First-principles data

CH3-terminated amorphous SiO2 (4.1 Si-CH3 nm⁻²), O atom (in a molecule with no bond to the surface; bonded to P) of intact adsorbed BuPO3H2, adsorption density 0.69 nm⁻²; r2SCAN ΔSCF on r2SCAN+rVV10 geometries (remark: its lab check passed, but had no case like this; one small patch, and a learned potential made the glass); core-level O 1s binding energy (from the vacuum level of the adsorbate-free surface, calibrated to one measured line): 535.41 eV; core-level O 1s binding-energy shift (relative to the substrate's own line): -1.93 eV; initial-state part of the O 1s shift (relative to the substrate's own line): -1.82 eV; final-state (screening) part of the O 1s shift (relative to the substrate's own line): -0.11 eV
OH-terminated amorphous HfO2 (6.7 OH nm⁻²), surface O atom (bonded to H and Hf, and to Hf of the adsorbate; 0.1 Å above the adsorbate-free surface's top heavy atom) beside reacted HfCp(NMe2)3 (split into C9H17HfN2 (on O) and C2H7N (with H from the slab, with no bond to the surface)), adsorption density 0.84 nm⁻²; HSE06 ΔSCF on r2SCAN+rVV10 geometries (remark: its lab check passed, but had no case like this; one small patch, and a learned potential made the glass; other products may be lower); core-level O 1s binding energy (from the vacuum level of the adsorbate-free surface, calibrated to one measured line): 536.03 eV; core-level O 1s binding-energy shift (relative to the substrate's own line): 1.68 eV
hydroxylated α-Al2O3(0001) surface with 15.3 bridging OH groups per nm², surface O atom (bonded to H and Al, and to Mo of the adsorbate; donating 2 H bonds to O; 0.7 Å above the adsorbate-free surface's top heavy atom) beside intact adsorbed MoOCl4, adsorption density 0.73 nm⁻²; HSE06 ΔSCF on r2SCAN+rVV10 geometries (remark: its lab check passed, but had no case like this; a bond of the surface opens; less sure, as electrons probably drifted into a level that the hole pulls down); core-level O 1s binding energy (from the vacuum level of the adsorbate-free surface, calibrated to one measured line): 535.98 eV; core-level O 1s binding-energy shift (relative to the substrate's own line): 1.82 eV